r2SCAN+D3(BJ) gives BSCl [P21/m] a lowest optical phonon at the zone centre (negative if imaginary) of 82.81 cm⁻¹.

r2SCAN meta-GGA predicts that Hg₃Mg₂Se₃Te₂ [R3m] ((0001) biaxial strain, ε∥ = +3%, ε⊥ = 0) (remark: without LO-TO splitting) has a highest zone-center phonon frequency of 289 cm-1.

SCAN+rVV10 gives Br₃Te [Cm] (at p = 2 GPa) a volume of 30.3 Å³/atom.

HSE06 hybrid DFT gives L12-ordered CoPt₃ (remark: without LO-TO splitting) a highest zone-center phonon frequency of 206 cm-1.

r2SCAN meta-GGA predicts that Co₆Ga₃Nb₂Ti [Immm] has a formation energy of -0.41 eV/atom.

DFT-LDA gives BaMgGaSn2 [I-4m2] a lowest optical phonon at the zone centre (negative if imaginary) of 40.97 cm⁻¹.

MS1 gives Nb₂Ta [C2/m] (uniaxial [100] strain of +1.5%) a computed band gap of 0.00 eV.

AK13 predicts that FH₂Li₃ [Immm] has a hole mass (harmonic mean over directions) of 1.622 m_e.